Computed values

| formula | symmetry | system | theory | remark | result |
|---|---|---|---|---|---|
| tetragonal Hf1 O2 | P4_2/nmc, tetragonal | O-site S (S(O)) | DD-RSH-CAM | this charge state isn't settled | nearest-neighbor S-O distance (charge state +4) 1.57 Å; sulfur displacement from the lattice site in the +4 charge state 1.20 Å; nearest-neighbor S-O distance (charge state +2) 1.64 Å; sulfur displacement from the lattice site in the +2 charge state 0.12 Å; nearest-neighbor S-Hf distance (charge state 0) 2.41 Å; sulfur displacement from the lattice site in the 0 charge state 0.27 Å |
| β-Ga2O3 | C2/m, monoclinic | O-site S (S(O)), 4i site, CN = 3 (Ga), mean d = 1.91 Å | DD-RSH-CAM | - | nearest-neighbor S-O distance (charge state +6) 1.52 Å; sulfur displacement from the lattice site in the +6 charge state 1.74 Å; nearest-neighbor S-O distance (charge state +2) 1.66 Å; sulfur displacement from the lattice site in the +2 charge state 0.75 Å; nearest-neighbor S-Ga distance (charge state 0) 2.19 Å; sulfur displacement from the lattice site in the 0 charge state 0.48 Å |
| bixbyite In2O3 | Ia-3, cubic | O-site S (S(O)) | DD-RSH-CAM | - | nearest-neighbor S-O distance (charge state +6) 1.48 Å; sulfur displacement from the lattice site in the +6 charge state 1.94 Å; nearest-neighbor S-O distance (charge state +4) 1.56 Å; sulfur displacement from the lattice site in the +4 charge state 1.91 Å; nearest-neighbor S-O distance (charge state +2) 1.63 Å; sulfur displacement from the lattice site in the +2 charge state 0.98 Å |
| Mg1 O1 | - | O-site S (S(O)) | DD-RSH-CAM | - | nearest-neighbor S-O distance (charge state +4) 1.64 Å; sulfur displacement from the lattice site in the +4 charge state 0.77 Å; nearest-neighbor S-O distance (charge state +3) 1.63 Å; sulfur displacement from the lattice site in the +3 charge state 0.59 Å; nearest-neighbor S-Mg distance (charge state +1) 2.32 Å; sulfur displacement from the lattice site in the +1 charge state 0.00 Å |
| α-quartz SiO2 | P3221 | S on O's site | DD-RSH-CAM | - | nearest-neighbor S-O distance (charge state +2) 1.67 Å; sulfur displacement from the lattice site in the +2 charge state 1.10 Å; nearest-neighbor S-Si distance (charge state +1) 2.17 Å; sulfur displacement from the lattice site in the +1 charge state 0.66 Å; nearest-neighbor S-Si distance (charge state 0) 2.06 Å; sulfur displacement from the lattice site in the 0 charge state 0.65 Å |
| polar orthorhombic ZrO2 | - | O-site S (S(O)), at the 4a Wyckoff position with 3 Zr + 1 O neighbours, average distance 2.23 Å | DD-RSH-CAM | this charge state isn't settled | nearest-neighbor S-O distance (charge state +4) 1.56 Å; sulfur displacement from the lattice site in the +4 charge state 1.22 Å; nearest-neighbor S-O distance (charge state +2) 1.65 Å; sulfur displacement from the lattice site in the +2 charge state 0.24 Å; nearest-neighbor S-Zr distance (charge state 0) 2.37 Å; sulfur displacement from the lattice site in the 0 charge state 0.45 Å |
| alpha-Al2O3 | R-3c, rhombohedral | O-site S (S(O)) | DD-RSH-CAM | - | nearest-neighbor S-O distance (charge state +4) 1.58 Å; sulfur displacement from the lattice site in the +4 charge state 1.29 Å; nearest-neighbor S-O distance (charge state +2) 1.68 Å; sulfur displacement from the lattice site in the +2 charge state 0.41 Å; nearest-neighbor S-Al distance (charge state 0) 2.10 Å; sulfur displacement from the lattice site in the 0 charge state 0.12 Å |
| wurtzite BeO | P6_3mc, hexagonal | O-site S (S(O)) | DD-RSH-CAM | - | nearest-neighbor S-O distance (charge state +4) 1.63 Å; sulfur displacement from the lattice site in the +4 charge state 0.76 Å; nearest-neighbor S-O distance (charge state +2) 1.71 Å; sulfur displacement from the lattice site in the +2 charge state 0.32 Å; nearest-neighbor S-Be distance (charge state 0) 1.92 Å; sulfur displacement from the lattice site in the 0 charge state 0.02 Å |
| trigonal YOF | - | F-site S (S(F)) | HSE | - | nearest-neighbor S-O distance (charge state +5) 1.54 Å; sulfur displacement from the lattice site in the +5 charge state 2.25 Å; nearest-neighbor S-O distance (charge state +1) 1.72 Å; sulfur displacement from the lattice site in the +1 charge state 0.67 Å |